Simulation summary

According to r2SCAN+rVV10, amorphous Ga75Ge25 oxide (remark: a learned potential made the glass) has an average Ga Born effective charge Z* of 2.99 e, an average Ge Born effective charge Z* of 3.41 e and an average O Born effective charge Z* of -1.91 e. According to r2SCAN+rVV10, amorphous Si50Y32Al18 oxide (remark: a learned potential made the glass) has an average Al Born effective charge Z* of 2.77 e, an average O Born effective charge Z* of -1.86 e, an average Si Born effective charge Z* of 3.19 e and an average Y Born effective charge Z* of 3.64 e. At the r2SCAN+rVV10 level, amorphous Sn₀.₅₂Ge₀.₂₈W₀.₂O₂.₂ (remark: a learned potential made the glass) shows an average Ge Born effective charge Z* of 3.58 e, an average O Born effective charge Z* of -1.96 e, an average Sn Born effective charge Z* of 4.15 e and an average W Born effective charge Z* of 5.52 e. At the r2SCAN+rVV10 level, amorphous As₀.₃₇Se₀.₃₄Te₀.₂₉ (remark: a learned potential made the glass) shows an average As Born effective charge Z* of 1.48 e, an average Se Born effective charge Z* of -1.28 e and an average Te Born effective charge Z* of -0.40 e.